Calculated properties

Task: estimate the DD-PBE0 on HSE06 geometries result for the F-Zr pair (F_O–Zr_Hf) in baddeleyite-type HfO2 (charge 0, spin 1/2, on the O site with 3 Hf at a mean 2.08 Å, about C1 symmetry, nucleus: O with 3 Hf at 2.12 to 2.25 Å and 1 Zr at 2.24 Å, 2.24 Å from the atom with the most spin).
Answer: isotropic ¹⁷O HFCC 0.88 MHz, anisotropic ¹⁷O hyperfine coupling constant b (A∥ = a + 2b) -6.12 MHz, electric quadrupole interaction constant eQV_zz/h of O-17 -0.52 MHz and net unpaired spin inside the atomic Voronoi polyhedron 0.070 electrons

Task: estimate the PBEsol on HSE06 geometries result for Ca on Al's site next to Zn on Al's site in alpha-Al2O3 (space group R-3c) (charge -1, spin 1/2, about C1 symmetry, nucleus: O with 3 Al at 1.85 to 1.97 Å, with the most spin).
Answer: isotropic ¹⁷O HFCC -41.5 MHz, anisotropic ¹⁷O hyperfine coupling constant b (A∥ = a + 2b) -65.0 MHz, electric quadrupole interaction constant eQV_zz/h of O-17 -5.53 MHz and net unpaired spin inside the atomic Voronoi polyhedron 0.405 electrons

Q: What does PBEsol on HSE06 geometries give for the Li-N pair (Li_Mg–N_O) in rock-salt MgO (charge 0, spin 1, about C2v symmetry, nucleus: O with 5 Mg at 2.06 to 2.09 Å and 1 Li at 2.16 Å, 2.98 Å from the atom with the most spin, mean of 4 alike)?
A: The isotropic ¹⁷O HFCC is -1.94 MHz, the anisotropic ¹⁷O hyperfine coupling constant b (A∥ = a + 2b) is -4.02 MHz, the electric quadrupole interaction constant eQV_zz/h of O-17 is -0.57 MHz and the net unpaired spin inside the atomic Voronoi polyhedron is 0.048 electrons.

Task: estimate the r²SCAN on HSE06 geometries result for the S-vacancy pair (S_O–V_Ga) in β-Ga2O3 (charge 0, spin 1/2, on the Ga site with 4 O at a mean 1.84 Å and the O site with 3 Ga at a mean 1.87 Å, about C1 symmetry, nucleus: O with 3 Ga at 1.92 to 1.98 Å, 2.4 Å from the atom with the most spin) (remark: a lower, rearranged state exists; in a test radical the isotropic part was over 25% off the all-electron value).
Answer: isotropic ¹⁷O HFCC -123 MHz and anisotropic ¹⁷O hyperfine coupling constant b (A∥ = a + 2b) -35.8 MHz